DFT results

the reaction AlClI2* → AlClI* + I* on Al/Cu-terminated η2-CuAl(001) (axes b < c < a) by optB88-vdW//rev-vdW-DF2 (remark: this method puts whole depositions too far uphill) => reaction energy for separately adsorbed reactants and products -0.01 eV
hexagonal La2O3(0001) + 1.7 HCl/nm² (adsorbed on the bare surface), A = 1.20 nm² per surface cell by r2SCAN+rVV10 (remark: from a provisional projection) => pre-modification mean ICOHP of the back bonds to O that survive, at surface La that becomes bonded to 1 added Cl -3.24 eV, back-bond strength as mean ICOHP after modification, intact La–O bonds of surface La bonded to 1 added Cl -3.06 eV
[CeF2(OH)(H2O)5]⁺ dissolved in water, singlet complex with a dodecahedral structure by ωB97M-V/SMD//B3LYP-D4 with no outer waters => Ce charge in Knizia's intrinsic atomic orbital scheme 1.38 e, IAO atomic charge averaged over the F ligands -0.47 e, mean IAO partial charge on the H₂O ligands 0.17 e, intrinsic atomic orbital (IAO) charge of the hydroxo ligand -0.29 e, most positive H atomic charge (IAO) 0.431 e
TaP (#109), substrate-free layer, 2.85 nm thick, parallel to the (001) plane, 20 atomic layers thick, inequivalent surfaces, Ta termination on top by r2SCAN (remark: not checked against measurements; magnetic here, unlike the bulk, perhaps spuriously) => formation energy per atom relative to the parent bulk crystal at 0 K 0.178 eV/atom, energy relative to bulk, normalised to the nominal surface area (T = 0 K) 2.58 J m⁻²